OsSi2 (osmium disilicide) (P4/mmm)
functional: DFT-r2SCAN
density of states within about 0.2 eV of the Fermi level: 0.192 states/eV per atom

Pt2Ge (P6_3/mmc)
functional: optPBE-vdW
density of states within about 0.2 eV of the Fermi level: 0.532 states/eV per atom

VCo2 (Immm)
functional: DFT-PBEsol
density of states within about 0.2 eV of the Fermi level: 1.405 states/eV per atom
mean Fermi velocity: 2.398 10⁵ m/s
spin polarisation near the Fermi level: -36.54 %
shear modulus (Hill average): 95.20 GPa
Young's modulus (Hill average): 252.5 GPa
largest spin moment on one atom: 0.788 μB

V2B3 (Cmcm), uniaxially strained by +1% along [100]
functional: DFT-HSE06
density of states within about 0.2 eV of the Fermi level: 0.297 states/eV per atom
energy relative to the unstrained cell: 1.289 meV/atom
uniaxial stress, positive in tension: 5.104 GPa

CoInSb (F-43m)
functional: DFT (LDA)
density of states within about 0.2 eV of the Fermi level: 0.604 states/eV per atom
mean Fermi velocity: 5.179 10⁵ m/s

BaSr3Zn2 (P4mm)
functional: DFT-PBEsol
density of states within about 0.2 eV of the Fermi level: 0.820 states/eV per atom

TaCrSiC3 (P3m1)
functional: DFT (LDA)
density of states within about 0.2 eV of the Fermi level: 0.479 states/eV per atom
spin polarisation near the Fermi level: 38.54 %
largest spin moment on one atom: 1.559 μB

Cu2Zn4GeSi (P-6m2)
functional: SOGGA
density of states within about 0.2 eV of the Fermi level: 0.326 states/eV per atom